DFT results

formula	symmetry	system	theory	remark	result
PtBa$_{2}$	-	(11$\bar{2}$0)-oriented film, with a thickness of about 9 Å	r2SCAN meta-GGA	-	mean density of states in a window of roughly ±0.2 eV centred on E$_{F}$ 0.611 states/eV per atom
In$_{3}$Zr$_{3}$Sc(0001) surface	P6$_{3}$/m, no. 176	4.9 Å thick film	GGA-PBEsol	-	work function Φ 4.13 eV
GdSI	Pmmn, no. 59	two-dimensional crystal, 2L	PET-OMat-S+D3(BJ) (machine-learned potential)	-	energy of cleavage 0.22 J/m²
As2Se3	P-3m1	sheet, 1 layer	HSE06+D3	-	energy of cleavage 0.24 J/m²
Pt$_{2}$MnSe$_{6}$	-	two-dimensional crystal	HISS	-	computed max. energy gap near E$_{F}$ 0.756 eV; computed HOMO-LUMO energy gap ΔE$_{HL}$ 0.756 eV; maximum local spin moment 3.931 μ_B
Pu2Ni2In	P4/mbm	-	v2-sregTM	not the ground state	net magnetization 2.02 μB/atom
SnCoNa$_{2}$O$_{4}$	P2/m, no. 10	point defect Bi$_{\mathrm{Sn}}$, 1 of 4 replaced	DFT-LDA	-	computed HOMO-LUMO energy gap ΔE$_{HL}$ 0.000 eV
ScNaCs$_{2}$H$_{6}$	-	(110)-oriented film, with a thickness of about 9 Å	HSEsol	-	computed minimum direct energy gap 3.912 eV
TiMoAl2	Imm2	(010) surface, 8.4 Å film	r2SCAN+D3(BJ)-ATM	-	mean density of states in a window of roughly ±0.2 eV centred on E$_{F}$ 0.668 states/eV per atom
BaFeCoP2	I-4m2	neutral Ba vacancy, 25-atom cell	GGA-PBEsol	-	mean density of states in a window of roughly ±0.4 eV centred on E$_{F}$ 0.430 states/eV per atom
NiPd$_{4}$(0 0 1) surface	I4/mmm, no. 139	9.3 Å thick film	MS1	-	mean density of states in a window of roughly ±0.2 eV centred on E$_{F}$ 0.982 states/eV per atom; electron spin polarization in an energy window around E$_{F}$ -34.39 %; maximum local spin moment 1.144 μ_B
Sr2Pd2In3	C2/m	(001) surface, 20.9 Å film	r2SCAN meta-GGA	-	work function Φ 3.68 eV
TiMo2RuN4	P-3m1	C substituting for N (next to 3 Mo and 3 Ti), 1 in 16	r2SCAN meta-GGA	-	a 2.871 angstrom; c 11.10 angstrom; average bond length at the dopant site (6 nearest neighbors) 2.161 angstrom; relative change in volume per atom 0.390 %
In$_{5}$Zr$_{4}$Sc	P4/mmm, no. 123	-	GGA-PBEsol	-	mean density of states in a window of roughly ±0.4 eV centred on E$_{F}$ 0.710 states/eV per atom
SnZr$_{4}$C$_{2}$Sb(11$\bar{2}$0) surface	P$\bar{6}$m2, no. 187	6.7 Å thick film	PET-OMat-S (machine-learned potential)	-	surface energy σ 1.69 J/m²
Sb$_{2}$SeTe$_{2}$	P2$_{1}$/m, no. 11	two-dimensional crystal, 3L	HSE06+D3	-	ionization potential (IP) 5.07 eV